Calculated properties

PBEsol ΔSCF on HSE06 geometries gives an Al atom (bonded to 4 O at 1.75 to 1.82 Å; 1.3 Å from the defect's centre; 0.1 Å into the amorphous InGaZnO4 from the interface) at an O vacancy with added 2 Cl (charge 0; 0.9 Å into the amorphous InGaZnO4 from the interface) in a stack of bilayer of a-Al$_2$O$_3$ on top of a-InGaZnO$_4$ (remark: atoms' shifts narrowly missed their lab check; one small model of the interface; includes a wider rearrangement of the stack; the frozen core made Al's shifts 12% off in test molecules; the band offset between the layers probably has the wrong sign) an Al 2p core-electron binding energy shift (ΔCEBE), zeroed at the interior average of the amorphous Al$_2$O$_3$ film without the defect of -0.14 eV, an initial-state (IS) core-level shift ΔE$_{IS}$ of Al 2p, with the mean binding energy inside the defect-free amorphous Al$_2$O$_3$ taken as zero of 0.05 eV and a final-state term in ΔE$_B$(Al 2p), taking the interior mean of the defect-free amorphous Al$_2$O$_3$ as zero of -0.19 eV.
ωB97M-V/SMD//B3LYP-D4 predicts that the second intermediate in the aqueous cleavage of the Si-N bond of Si(SiH3)(NH2)2-NHSiH3 (a cluster model of silicon-rich nitride) by HF with H3O⁺ (3 further explicit waters, etchant at 1 mol/L, its parts already together, associative path; at this point: adduct) has a Wiberg bond order between the central Si and the leaving N of 0.79 and a new-bond Si–O Wiberg index of 0.72.
rev-vdW-DF2 on r²SCAN+rVV10 geometries predicts that one Ne atom in GeS$_2$ with an amorphous structure (remark: not checked against measurements; a learned potential made the glass; in some cells the top is approximate, as no saddle converged, or a lower site may be missing, or the barrier is only a lower bound for its path) has a median diffusion barrier over 5 cells (highest point on the lowest-barrier path through the glass, relative to the lowest-energy site) of 0.35 eV.
HSE06 on r²SCAN geometries gives an O atom (bonded to 2 Ga and 1 Zn; to 1 In, 2 Ga and 1 Zn without the defect; 1.61 Å from the defect) at interstitial H (charge +1; as a hydroxyl; nearest metals Zn at 2.4 Å, Zn at 2.4 Å, Zn at 2.5 Å, Ga at 2.6 Å and Zn at 2.6 Å) in a-In–Ga–Zn–O with cation ratio In:Ga:Zn = 1:3:6 (remark: such values missed their lab check; a learned potential made the glass) a ¹⁷O NMR quadrupolar coupling parameter C_Q of 4.69 MHz.
RPBE//r²SCAN+rVV10 predicts that the reaction SiH2Cl* + H* → SiH2* + HCl(g) (elimination from an adsorbed fragment; the group's Cl leaves with the other site's H, and its Si atom bonds to that site) at an atom of a step's edge and a top atom bonded to it (Si-SiH2Cl and C-H) on bilayer-stepped 4H-SiC(000$\bar{1}$), otherwise H-saturated (2.62 nm² cell) (remark: not checked against measurements) has a ΔE$_{rxn}$ (separated products) of 2.53 eV, a reaction energy with products still adsorbed of 2.58 eV and an E$_{des}$ of the gaseous product of -0.05 eV.
TASK gives near-interface C interstitial in nitrided SiO$_2$/4H-SiC on the polar faces (1.8 Å into the amorphous SiO2 from interface 1, the Si face, (0001), of 4H-SiC against nitrided SiO2, bonded to 1 C + 1 H at charge +2, bonded to 1 C + 2 Si at charge -2) (remark: one site in one model; its rebonding leaves an atom further out short of a bond; the defect moves or rebonds away from this site; not converged with the cell's size; the same calculation in HSE06 missed its lab check) a Hubbard U of the defect level, U_eff, with q = +1 as the middle charge state of -0.34 eV.
a mean-field microkinetic model on r²SCAN+rVV10//rev-vdW-DF2 (worse than guessing on published processes) gives thermal ALD of ZrAl3 on Al-terminated D023-ZrAl3(110) from ZrI4, then Al(CH3)3 (doses: 10 Pa for 2 s then 100 Pa for 10 s, with 5 s purges) (remark: this model missed its lab check; saturation is unsure, as dense layers rebuild the surface; no growth of ZrAl3, with solid ZrC favoured; that may be false, as this functional puts deposition too far uphill) a net GPC (Al, 100 °C) of 0.00 atoms/nm² and a net GPC (Zr, 100 °C) of 0.015 atoms/nm².
DD-PBE0 on HSE06 geometries gives Mg on Ga's site next to Mn on Ga's site in wurtzite GaN (space group P63mc) (charge 0, spin 3/2, about Cs symmetry, nucleus: Ga with 4 N at 1.94 to 1.98 Å, 3.17 Å from the atom with the most spin, mean of 2 alike) a nuclear quadrupole coupling constant (NQCC) of gallium-69 of 9.03 MHz and an atomic spin population (Voronoi partitioning) of 0.006 electrons.
PBEsol gives randomly placed Ta atoms on Ti sites in cubic TiN (space group Fm$\bar{3}$m) (12.0 per 100 lattice sites, or 24% of the Ti sites) an electronic density of states at the Fermi energy, N(E$_F$) of 0.44 states/(eV atom).
r²SCAN on HSE06 geometries gives Cr on Zr's site in monoclinic ZrO2 (space group P21/c) (charge -2, spin 2, about C1 symmetry, nucleus: O with 1 Cr at 2.00 Å and 2 Zr at 2.00 to 2.10 Å, 2.0 Å from the atom with the most spin) a ¹⁷O NQCC of -0.69 MHz and an atomic spin population (Voronoi partitioning) of 0.025 electrons.
r²SCAN+rVV10 predicts that the band of the antisymmetric Si-C stretch of CH3 bonded to Ru and Si (one mode per cell) at the reacting site before the step Cl* + SiMe3* → SiMe3Cl (earlier: SiMe3Cl dissociates at its bond to Cl) on clean (0001) surface of ruthenium (1.0 nm² cell) (remark: not checked against measurements) has an infrared intensity I$_⊥$ (per cell, field perpendicular to the surface plane) of 0.0 km/mol.
HSE06-D3(BJ)//r²SCAN+rVV10 predicts that the etch step (*N)2(*NH)Si(NH2) + HF(g) → (*N)(*NH)SiF(NH2) + *NH (HF breaking the Si-N back bond (to *N)) on a-Si$_3$N$_4$ surface at coverages of 4.3 nm⁻² for NH$_2$ and 4.3 nm⁻² for NH (at the Si that starts bonded to N at 1.71, N at 1.71, N at 1.81 and N at 1.85 Å, whose 1.85 Å bond breaks, 1.16 nm² cell) (remark: not checked against measurements; its edge-sharing tetrahedra may be unusually reactive; one patch of a glass that a learned potential made; one site of one small amorphous model; the surface is metastable, as it has a lower form) has a reaction energy from separated reactants to product of -2.14 eV.
r2SCAN predicts that a Zn atom (bonded to 3 O; to 4 O without the defect; 1.91 Å from the defect) at an O vacancy (charge 0; the missing O was bonded to 1 Ga and 3 Zn; nearest metals Ga at 1.6 Å, Zn at 1.7 Å, Zn at 1.9 Å, Zn at 2.4 Å and Zn at 3.4 Å) in a-In–Ga–Zn–O with cation ratio In:Ga:Zn = 2:1:3 (remark: not checked against measurements; a learned potential made the glass; with the core hole its sign may differ) has an initial-state ΔBE(Zn 1s) vs. the Zn mean in the defect-free film of 0.57 eV and an initial-state contribution to the Zn 1s binding energy shift, referenced to the same atom with no defect present of 0.64 eV.
r2SCAN predicts that a pair made of nitrogen-site carbon and boron-site magnesium in h-BN (space group P6$_3$/mmc) (at the measured lattice, charge 0, atom: C with 2 B at 1.47 Å and 1 Mg at 2.11 Å, part of the defect) has a QTAIM atomic charge of C in the ground state of -1.66 e.
r2SCAN gives the junction with 4 monolayers of bcc Nb(110) between two fcc Rh(111) electrodes (listed from the bottom up, matched at 11:9:11 surface cells, strained by up to 0.4%, each crystal's close-packed rows turned from the last one's by 5° then 5°, the two leads aligned) (remark: an idealized interface) an electrons lost per unit area by the lower Rh (Bader analysis, negative if gained) of -5.9 e/nm², a niobium net Bader charge per unit area of 11.8 e/nm² and a Bader charge per area on the upper Rh (positive = electron loss) of -5.9 e/nm².
r²SCAN-D4//ωB97X-D3(BJ) gives the gas-phase dissociation Cr(CO)4(PMe3) → Cr(CO)3(PMe3) + CO (remark: not checked against measurements) a dissociation energy at 0 K of 1.99 eV.